Calculated properties

Formula & System & Theory & Charge on the Mo atom from Hirshfeld population analysis (HPA) [e] & Lowest Cl Hirshfeld atomic charge [e] & Maximum Hirshfeld partial charge among the Cl atoms [e] & q_Hirshfeld(NEt2) [e] & Mo Hirshfeld spin population & min. Hirshfeld spin on one Cl atom \\
\hline
gaseous MoCl3(NEt2) & name: trichloro(diethylamido)molybdenum & ωB97X-D3(BJ) & 0.60 & -0.23 & -0.22 & 0.09 & 1.61 & 0.09 \\